DFT results

Task: estimate the GGA-PBEsol result for Hf$_{2}$Ru$_{4}$CdTe (space group I4$_{1}$/amd).
Answer: formation enthalpy -0.34 eV atom⁻¹

Task: estimate the r²SCAN result for Dy$_{2}$MgSn$_{2}$ (space group P4/mbm).
Answer: formation enthalpy -0.72 eV atom⁻¹

Q: What does HSE give for Si$_{5}$C$_{2}$N$_{4}$ (space group P31m)?
A: The formation enthalpy is -0.83 eV atom⁻¹.

Task: estimate the r²SCAN result for LaAsF (space group Cmce).
Answer: formation enthalpy -2.62 eV atom⁻¹

Q: What does r²SCAN give for GaGe$_{2}$Si$_{4}$As (space group I-42m)?
A: The formation enthalpy is 0.01 eV atom⁻¹.

Q: What does r²SCAN give for HgAl$_{2}$SiSb$_{4}$ (space group I-4)?
A: The formation enthalpy is -0.05 eV atom⁻¹.

Task: estimate the r²SCAN result for Cu$_{3}$GaTe$_{4}$ (space group Pmn2$_{1}$).
Answer: formation enthalpy -0.20 eV atom⁻¹

Q: What does r2SCAN+U give for FeV$_{2}$O$_{6}$ (space group P2$_{1}$/c)?
A: The formation enthalpy is -2.18 eV atom⁻¹.
When FeV2O6 (phase not stated) is measured, the formation enthalpy is -1899 kJ/mol (298 K).

Q: What does r2SCAN+rVV10 give for K$_{6}$NiC$_{8}$ (space group I4/mmm)?
A: The formation enthalpy is 0.29 eV atom⁻¹.

Task: estimate the r²SCAN result for Cs$_{2}$ScReB$_{2}$O$_{9}$ (space group C222$_{1}$).
Answer: formation enthalpy -2.50 eV atom⁻¹

Q: What does r²SCAN give for MgHfTaN$_{3}$ (space group P6$_{3}$mc)?
A: The formation enthalpy is -1.56 eV atom⁻¹.

Task: estimate the r²SCAN result for Be$_{3}$SiAs$_{2}$Se$_{2}$ (space group P-4m2).
Answer: formation enthalpy -0.61 eV atom⁻¹

Q: What does r²SCAN give for Ca$_{3}$YO$_{4}$ (space group R-3m)?
A: The formation enthalpy is -3.16 eV atom⁻¹.

Task: estimate the r2SCAN+U result for AlV3O9 (space group C2/c).
Answer: formation enthalpy -2.52 eV atom⁻¹

Q: What does GGA-PBEsol give for MgTi$_{3}$Ta$_{2}$N$_{6}$ (space group C2/m)?
A: The formation enthalpy is -1.57 eV atom⁻¹.

Q: What does r2SCAN+rVV10 give for Be$_{4}$TeSe$_{3}$ (space group I-42m)?
A: The formation enthalpy is -0.80 eV atom⁻¹.

Task: estimate the r2SCAN+rVV10 result for Cu$_{2}$ZnSnTe$_{2}$Se$_{2}$ (space group C2).
Answer: formation enthalpy -0.34 eV atom⁻¹

Task: estimate the r²SCAN result for KBaYWO$_{6}$ (space group P4/nmm).
Answer: formation enthalpy -3.01 eV atom⁻¹

Task: estimate the r2SCAN+rVV10 result for PbSn7O16 (space group P2).
Answer: formation enthalpy -1.82 eV atom⁻¹

Q: What does r²SCAN give for KLiTlFeF6 (space group F-43m)?
A: The formation enthalpy is -2.73 eV atom⁻¹.

Task: estimate the r²SCAN result for Hf$_{4}$Si$_{3}$AsTe$_{4}$ (space group Pmm2).
Answer: formation enthalpy -0.82 eV atom⁻¹

Task: estimate the r²SCAN result for Cu$_{2}$SCl (space group P-4m2).
Answer: formation enthalpy -0.47 eV atom⁻¹

Q: What does r²SCAN give for Ti8C6N (space group Fm-3m)?
A: The formation enthalpy is -1.10 eV atom⁻¹.

Task: estimate the r²SCAN result for Ti$_{2}$B$_{2}$C (space group R-3m).
Answer: formation enthalpy -1.05 eV atom⁻¹

Q: What does r2SCANh give for NaLaFe$_{6}$Pt$_{2}$Sb$_{24}$ (space group R-3)?
A: The formation enthalpy is -0.14 eV atom⁻¹.

Q: What does rev-vdW-DF2 give for TiS3 (space group P21/m)?
A: The formation enthalpy is -1.09 eV atom⁻¹.

Q: What does r²SCAN give for Sc$_{4}$SiTe$_{3}$ (space group P2/c)?
A: The formation enthalpy is -1.24 eV atom⁻¹.

Task: estimate the r2SCAN0 result for Rb2PbF6 (space group P-3m1).
Answer: formation enthalpy -2.66 eV atom⁻¹

Task: estimate the r²SCAN result for TlBiTiSnO$_{6}$ (space group F-43m).
Answer: formation enthalpy -1.78 eV atom⁻¹

Task: estimate the GGA-PBEsol result for Ba$_{5}$Tl$_{3}$ (space group P6$_{3}$/mcm).
Answer: formation enthalpy -0.32 eV atom⁻¹

Q: What does r²SCAN give for Sc$_{2}$IrAl (space group Fm-3m)?
A: The formation enthalpy is -0.79 eV atom⁻¹.

Q: What does r²SCAN give for Ti$_{2}$V$_{8}$O$_{15}$ (space group C2/c)?
A: The formation enthalpy is -2.80 eV atom⁻¹.